Computed values

Task: estimate the rVV10 result for NbMo₂Se₂Te₄ (space group P3m1, #156) (-1.5% (0001) biaxial strain) (remark: without LO-TO splitting).
Answer: highest Γ-point phonon frequency 280 cm⁻¹

Task: estimate the r²SCAN result for FrBiBr₆ (space group R3̄, #148).
Answer: formation energy per atom -0.95 eV per atom

Q: What does HSE give for CdHg₆S₇ (space group R3m, #160)?
A: The computed bandgap energy is 0.54 eV.

Q: What does LDA give for I₂Br (space group C2, #5) ([010] axis strained uniaxially by +3%)?
A: The softest optical mode frequency at q = 0 (negative if unstable) is 30.01 cm⁻¹.